DFT results

crystal & symmetry & method & result \\
\hline
CrO(SeO$_{4}$) & C2/c, No. 15 & r2SCAN+rVV10 & ρ$_{calc}$ 4.10 g cm⁻³; energy above the convex hull of competing phases 39 meV per atom; cohesive energy per atom 4.22 eV per atom; total DOS at the Fermi energy 0.06 per eV per atom \\
KZnN & I4/mmm, No. 139 & DFT-r2SCAN & ρ$_{calc}$ 2.93 g cm⁻³; energy above the convex hull of competing phases 48 meV per atom; cohesive energy per atom 2.46 eV per atom \\
V$_{7}$O$_{3}$ & C2/m, No. 12 & DFT-r2SCAN & ρ$_{calc}$ 6.08 g cm⁻³; energy above the convex hull of competing phases 102 meV per atom; cohesive energy per atom 5.41 eV per atom; total DOS at the Fermi energy 0.47 per eV per atom \\
AgMnF4 & R-3 & DFT-PBE & ρ$_{calc}$ 4.25 g cm⁻³; energy above the convex hull of competing phases 38 meV per atom; cohesive energy per atom 3.78 eV per atom \\